Calculations on triclinic C16H13ClFN3O2S (space group P-1) with r²SCAN+rVV10 yield an electron density of states mass of 5.8 m_e, an effective density of conduction states at 300 K of 3.5e+20 per cm³, a distance to the next conduction band of 0.14 eV, a hole mass of 4.9 m_e, a hole density of states mass of 6.3 m_e and an effective density of valence states at 300 K of 4e+20 per cm³.
Calculations on tetragonal Au4CaZn2 (space group I4/mmm) with r2SCAN yield a permittivity at 633 nm (ε1) of -17 and a permittivity at 633 nm (ε2) of 23.
Calculations on monoclinic C16H14Cl2CuN4S2 (space group P21/c) with r²SCAN+rVV10 yield an other spins edge below the valence band top of 0.47 eV and an other spins edge above the conduction band bottom of 1.31 eV.
Calculations on Rb2PdSb2 (space group Cmcm) with r²SCAN+rVV10 yield a distance to the next valence band of 0.00 eV.